Simulation summary

formula, space group, theory, result
Y2PdAl, P4/mmm, DFT-r2SCAN, avg. Bader vol. (Y) 16.6 Å^3; avg. Bader vol. (Pd) 29.4 Å^3; avg. Bader vol. (Al) 28.0 Å^3
Tl₂Al₂Sb₂O₇, #164, DFT-r2SCAN, avg. Bader vol. (Tl) 28.2 Å^3; avg. Bader vol. (Al) 3.5 Å^3; avg. Bader vol. (Sb) 25.1 Å^3; avg. Bader vol. (O) 17.1 Å^3
In₂(C₂O₄)(SeO₃)₂·4H₂O, #2, r²SCAN+rVV10, avg. Bader vol. (In) 11.3 Å^3; avg. Bader vol. (H) 1.8 Å^3; avg. Bader vol. (C) 4.5 Å^3; avg. Bader vol. (Se) 15.8 Å^3; avg. Bader vol. (O) 15.5 Å^3
MnSc2Se4, C2/m, DFT-r2SCAN, avg. Bader vol. (Mn) 12.5 Å^3; avg. Bader vol. (Sc) 10.7 Å^3; avg. Bader vol. (Se) 31.9 Å^3
RbNp₂Cl₈, #2, r²SCAN+U, avg. Bader vol. (Rb) 27.5 Å^3; avg. Bader vol. (Np) 19.0 Å^3; avg. Bader vol. (Cl) 28.4 Å^3
Zr₃Ti₄, #176, DFT-r2SCAN, avg. Bader vol. (Zr) 22.1 Å^3; avg. Bader vol. (Ti) 18.3 Å^3
Sr₂AgO₂F₂, #139, DFT-r2SCAN, avg. Bader vol. (Ag) 18.9 Å^3; avg. Bader vol. (Sr) 16.3 Å^3; avg. Bader vol. (O) 13.2 Å^3; avg. Bader vol. (F) 15.4 Å^3
LiPd₂O₄, #74, DFT-r2SCAN, avg. Bader vol. (Li) 3.5 Å^3; avg. Bader vol. (Pd) 11.8 Å^3; avg. Bader vol. (O) 13.2 Å^3
Ca3Pt7B2, R-3m, DFT-r2SCAN, avg. Bader vol. (Ca) 12.9 Å^3; avg. Bader vol. (Pt) 20.9 Å^3; avg. Bader vol. (B) 6.3 Å^3
Ti₂VZnN, #123, DFT-r2SCAN, avg. Bader vol. (Ti) 10.9 Å^3; avg. Bader vol. (V) 12.5 Å^3; avg. Bader vol. (Zn) 20.8 Å^3; avg. Bader vol. (N) 11.0 Å^3
Ba₃LaPt₂O₉, #15, DFT-r2SCAN, avg. Bader vol. (Ba) 24.0 Å^3; avg. Bader vol. (La) 17.2 Å^3; avg. Bader vol. (Pt) 12.0 Å^3; avg. Bader vol. (O) 13.7 Å^3
LaZrCu₁₀, #47, DFT-r2SCAN, avg. Bader vol. (La) 20.8 Å^3; avg. Bader vol. (Zr) 15.3 Å^3; avg. Bader vol. (Cu) 13.9 Å^3
GaNb₂Te₄, #14, r²SCAN+rVV10, avg. Bader vol. (Ga) 16.4 Å^3; avg. Bader vol. (Nb) 15.1 Å^3; avg. Bader vol. (Te) 34.6 Å^3
NbCuAl, #107, DFT-r2SCAN, avg. Bader vol. (Nb) 16.7 Å^3; avg. Bader vol. (Cu) 16.5 Å^3; avg. Bader vol. (Al) 10.8 Å^3
CaLaCo₄B₄, #123, DFT-r2SCAN, avg. Bader vol. (Ca) 12.9 Å^3; avg. Bader vol. (La) 20.4 Å^3; avg. Bader vol. (Co) 11.8 Å^3; avg. Bader vol. (B) 11.8 Å^3
CsMoBr₆, #15, r²SCAN+U+rVV10, avg. Bader vol. (Cs) 36.0 Å^3; avg. Bader vol. (Mo) 13.0 Å^3; avg. Bader vol. (Br) 34.0 Å^3
NaCr₂Cl₆, #12, r²SCAN+U, avg. Bader vol. (Na) 9.8 Å^3; avg. Bader vol. (Cr) 10.1 Å^3; avg. Bader vol. (Cl) 29.7 Å^3
MnCoAl₁₂, #38, DFT-r2SCAN, avg. Bader vol. (Mn) 29.1 Å^3; avg. Bader vol. (Co) 30.1 Å^3; avg. Bader vol. (Al) 12.4 Å^3
LaY2Te4, Cmcm, r²SCAN+rVV10, avg. Bader vol. (La) 24.5 Å^3; avg. Bader vol. (Y) 16.6 Å^3; avg. Bader vol. (Te) 43.4 Å^3
CaIrGe₃, #107, DFT-r2SCAN, avg. Bader vol. (Ca) 14.1 Å^3; avg. Bader vol. (Ir) 25.0 Å^3; avg. Bader vol. (Ge) 19.5 Å^3
BiAuTe, #156, r²SCAN+rVV10, avg. Bader vol. (Bi) 26.1 Å^3; avg. Bader vol. (Au) 24.2 Å^3; avg. Bader vol. (Te) 30.1 Å^3
V₄Ga₂C, #227, DFT-r2SCAN, avg. Bader vol. (V) 10.6 Å^3; avg. Bader vol. (Ga) 15.9 Å^3; avg. Bader vol. (C) 12.3 Å^3
C3H6BrLiN2, P21/c, r²SCAN+rVV10, avg. Bader vol. (Li) 3.6 Å^3; avg. Bader vol. (C) 8.9 Å^3; avg. Bader vol. (N) 17.3 Å^3; avg. Bader vol. (H) 6.8 Å^3; avg. Bader vol. (Br) 44.5 Å^3
Ba₂ZnGe₂, #12, DFT-r2SCAN, avg. Bader vol. (Ba) 29.8 Å^3; avg. Bader vol. (Zn) 22.6 Å^3; avg. Bader vol. (Ge) 33.1 Å^3